DFT results

* orthorhombic CuDy₂BaO₅ [Pnma, No. 62]: RPBE (remark: in its own antiferromagnetic order; 4f moments left out) magnetic moment 0.00 μB/atom
* Zn2P2S6 [C2/m]: vdW-DF-cx enthalpy of formation -0.45 eV per atom